Calculated properties

Formula & Space group & Functional & g(E_F) [per eV per atom] \\
\hline
In₃Bi & I4/mmm & r2SCAN+rVV10 & 0.43 \\
Yb₂RhOsO₆ & C2/m & r2SCAN & 0.90 \\
Ca2MgZn4Ge3 & P-4m2 & r2SCAN & 0.20 \\
Zr₄BN & Imma & r2SCAN & 0.34 \\
Sc₂Pt₄InSi & Amm2 & r2SCAN & 0.24 \\
SrAg₃Ge & I4mm & r2SCAN & 0.41 \\
Hf₂ZrGa₄ & I4/mmm & r2SCAN & 0.49 \\
Hf₂Pd₃Cu₄ & C2/m & r2SCAN & 0.29 \\
Sc₈P₃Te₄Se & R3̄m & r2SCAN & 0.42 \\
MnPt₆Sb & P4/mmm & r2SCAN & 0.48 \\
Na₄AuPu₃S₈ & C2/m & r2SCAN & 0.35 \\
Ca₅Ge₃O & I4/mcm & r2SCAN & 0.10 \\
CaLaPd₂ & Fm3̄m & r2SCAN & 0.56 \\
Rh₃Au₂Bi₈ & Cmmm & r2SCAN+rVV10 & 0.53 \\
Ca₅YSe₆ & C2/m & r2SCAN+rVV10 & 0.21 \\
Hf₃CuAu₂Zn₃ & P6̄2m & r2SCAN & 0.26 \\